Calculated properties

When Ti3TaNb2GeSi2 (No. 38) is calculated with LDA+SOC, the D(E) averaged from about 0.4 eV below to about 0.4 eV above E_F is 0.784 states/eV per atom.
When a niobium substitutional on silicon (Nb_Si) (site 2 of 4) in silica (SiO2) (No. 1) (x_Nb = 12.5%) is calculated with DFT (PBEsol) (remark: doubtful: differences from other cells or methods may come from unequal k-meshes, smearings or other settings), the largest on-site spin moment is 0.438 μ_B.
When tantalum tin platinum selenide (TaSn2Pt2Se10) (No. 164) is calculated with r2SCAN+D3(BJ), the D(E) averaged from about 0.4 eV below to about 0.4 eV above E_F is 0.197 states/eV per atom.
When Mn substituting for Cu in AuCuZn2 (Pmmn) (1 in 8) is calculated with DFT (PBEsol), the D(E) averaged from about 0.4 eV below to about 0.4 eV above E_F is 0.308 states/eV per atom, the spin polarization P close to the Fermi level is -7.07 %, the net spin magnetic moment per cell is 3.447 μ_B and the largest on-site spin moment is 3.494 μ_B.
We ran r2SCAN+SOC on the Mn-Fe-Pt-Ni compound MnFe6Pt3Ni4 (No. 99) and found that its D(E) averaged from about 0.4 eV below to about 0.4 eV above E_F is 0.689 states/eV per atom, its largest on-site spin moment is 3.698 μ_B and its magnitude of the largest atomic orbital magnetic moment is 0.061 μ_B.
We ran r2SCAN meta-GGA on the (100) Sn3Sb2As surface (No. 139) (d_slab = 8.5 Å) and found that its D(E) averaged from about 0.2 eV below to about 0.2 eV above E_F is 0.470 states/eV per atom.
We ran r2SCAN+rVV10 on Sb substituting for Se (site 4 of 4) in TiSnPt2Se8 (P-1) (1 in 16) and found that its substitution energy is 1.54 eV.
We ran PET-OMat-S (machine-learned potential) on a neutral phosphorus antisite on the arsenic site (P_As) in a sheet of AsP5 (in the arsenic-rich limit, using a cell of 30 atoms) and found that its E_form is -0.18 eV.
We ran DFT (PBEsol) on V3Fe2 (P4/mmm) and found that its a is 2.866 Å, its c-axis lattice parameter is 14.21 Å, its ρ_calc is 7.528 g/cm3, its ⟨d_NN⟩ is 2.469 Å and its min. internuclear distance is 2.452 Å.
We ran r2SCAN meta-GGA on an oxygen substitutional on nitrogen (O_N) in Sr4N2HBr (No. 166) (site fraction 1/8) and found that its substitution energy is -2.82 eV.
When a lead substitutional on silicon (Pb_Si) in niobium silicide (Nb3Si2) (No. 127) (site fraction 1/12) is calculated with HSE06 hybrid DFT, the D(E) averaged from about 0.4 eV below to about 0.4 eV above E_F is 0.439 states/eV per atom.
We ran HISS on the (010) RbAgH2Br4 surface (No. 23) (d_slab = 8.1 Å) (remark: doubtful: it includes the strain energy of another functional's geometry) and found that its surface energy γ is -0.01 J m-2.
We ran r2SCAN meta-GGA on the (110) full-Heusler YPd2Sn surface (d_slab = 4.7 Å) and found that its WF is 3.27 eV.
We ran DFT (PBEsol) on the (110) surface of Sc2HfGa (P4/mmm) (4.5 Å film) and found that its WF is 3.69 eV.
We ran MACE-MPA-0 (machine-learned potential) on Zn substituting for Mg in MgLaNi2P2 (P-3m1) (1 in 4) and found that its substitution energy is 0.91 eV.
When a (010)-oriented surface of yttrium silver tin telluride (YAgSnTe3) (No. 11) (d_slab = 8.5 Å) is calculated with HISS+SOC (remark: doubtful: it includes the strain energy of another functional's geometry), the surface energy γ is 0.31 J m-2.
When a (010)-oriented surface of cadmium mercury selenide (CdHg2Se3) (No. 9) (d_slab = 6.5 Å) is calculated with r2SCAN meta-GGA, the ionization energy is 5.54 eV.
We ran HSE06@PBE on the (11-20) surface of Cd2SSe (P3m1) (4.2 Å film) and found that its theoretical VBM–CBM gap is 3.11 eV.
We ran rVV10 on a rhodium substitutional on cobalt (Rh_Co) in niobium cobalt boride (NbCoB2) (No. 62) (site fraction 1/8) and found that its D(E) averaged from about 0.4 eV below to about 0.4 eV above E_F is 0.542 states/eV per atom.
We ran r2SCAN meta-GGA on a neutral oxygen vacancy (V_O) (site 1 of 3) in RhPO5 (No. 15) (calculated in a cell of 28 atoms) and found that its average outward movement of the atoms coordinating the defect site is 0.177 Å and its maximum host-atom displacement is 0.183 Å.
We ran HSE06 hybrid DFT on the (010) surface of Hf2CoAu (P21/m) (8.3 Å film) and found that its D(E) averaged from about 0.2 eV below to about 0.2 eV above E_F is 0.544 states/eV per atom.
When a neutral Mo vacancy (14-fold site) in Hf5Mo5Ge6 (P321) (32-atom cell, from the pure elements) is calculated with DFT (PBEsol), the E_form is 0.75 eV.
We ran DFT (PBEsol) on a zinc substitutional on aluminum (Zn_Al) (site 6 of 7) in GaAl7P3As5 (No. 6) (site fraction 1/14) and found that its theoretical widest DOS gap near the Fermi level E_F is 1.126 eV and its theoretical electronic gap between occupied and empty levels is 0.000 eV.
When a (001)-oriented surface of scandium titanium tin nitride (Sc2Ti2Sn2N) (No. 139) (d_slab = 22.1 Å) is calculated with HSE06 hybrid DFT, the theoretical VBM–CBM gap is 0.00 eV.
We ran r2SCAN+rVV10 on Sn substituting for Mg (next to 4 In and 8 Mg) in Mg6InAl (P4/mmm) (1 in 24) and found that its substitution energy is 0.02 eV.
We ran MACE-MPA-0 (machine-learned potential) on a (001)-oriented surface of Au-Ag-Sn compound Au4Ag3Sn2 (No. 12) (d_slab = 17.1 Å) and found that its surface energy γ is 0.68 J m-2.
We ran DFT (PBEsol) on a neutral zirconium antisite on the tin site (Zr_Sn) (site 1 of 4) in Zr-Mn-Al-Sn compound ZrMn6AlSn5 (No. 187) (calculated in a cell of 39 atoms) and found that its average outward movement of the atoms coordinating the defect site is -0.010 Å and its maximum host-atom displacement is 0.043 Å.
We ran SevenNet-0 (machine-learned potential) on Cu3AsSe4 (P-43m) and found that its Voigt–Reuss–Hill shear modulus is 8.36 GPa, its E_Hill is 23.88 GPa, its C11 is 63.68 GPa, its C12 is 52.01 GPa, its C44 is 10.64 GPa and its Poisson's ratio ν_H in the Hill approximation is 0.429. Experiment gives Cu3AsSe4 (I-42m) a shear modulus of 25.2 GPa (298 K, ultrasound) and a Young's modulus of 70 GPa (298 K).
We ran HSE06+D3(BJ) on tantalum niobium molybdenum sulfide (TaNb2MoS8) (No. 25) and found that its D(E) averaged from about 0.4 eV below to about 0.4 eV above E_F is 0.400 states/eV per atom.
When the Co-Rh-Ni-Cu compound Co3RhNi4Cu6 (No. 6) is calculated with BEEF-vdW (remark: doubtful: it includes the strain energy of another functional's geometry), the enthalpy of mixing ΔH_mix from the R-3m end members Co2Ni2Cu3 and Rh2Ni2Cu3 is 1.959 meV per atom.
When a chlorine substitutional on sulfur (Cl_S) (6-fold site) in scandium thallium bismuth sulfide (ScTl2BiS4) (No. 10) (site fraction 1/16) is calculated with rev-vdW-DF2 (remark: doubtful: it includes the strain energy of another functional's geometry), the substitution energy is -0.06 eV.
When a silicon substitutional on germanium (Si_Ge) in NaGaGeS4 (No. 82) (site fraction 1/4) is calculated with WC (remark: doubtful: it includes the strain energy of another functional's geometry), the substitution energy is -1.01 eV.